initially bare TiN(100), then modified (N replaced by 2 O: 5.6 per nm²), recoil ejection of TiO from the surface, kick along the outward normal to the group TiO as a whole with ligands that it shared with its neighbours, which has 3 Ti-N, 2 Ti-O and 1 O-Ti bonds to the surface and whose Ti lies 1.77 Å below the highest atom, 0.71 nm² cell at 0 K by r2SCAN molecular dynamics (remark: not checked against measurements) => outward kinetic energy left to the TiO once it has escaped (estimated after a recoil of 13.95 eV) 2.20 eV, outward kinetic energy left to the TiO once it has escaped (estimated after a recoil of 14.75 eV) 3.54 eV, outward kinetic energy left to the TiO once it has escaped (estimated after a recoil of 16.49 eV) 5.91 eV